Ti2TcSi2 (P4/mbm, #127) was studied in r2SCAN meta-GGA, where its B_0 equals 185 GPa.

RbKBi(BO3)(CO3) (R-3m) was studied in r2SCAN+rVV10, where its ΔH_f equals -1.95 eV per atom.

Ir6BeGa4Al (P4mm, #99) was studied in r2SCAN meta-GGA, where its ρ_calc equals 15.30 g/cm^3, its energy relative to competing phases equals 2 meV per atom, its cohesive energy E_c equals 5.71 eV per atom and its D(E_F) equals 0.12 per eV per atom.

Fe7B2 (Cmmm) was studied in r2SCAN meta-GGA, where its largest atomic magnetic moment equals 2.82 μB, its magnetization equals 2.21 T, its magnitude of the spin polarisation P at the Fermi energy equals 18 % and its magnetic energy difference ΔE = E_other − E_FM (lowest-energy other order) equals 21.3 meV per magnetic atom.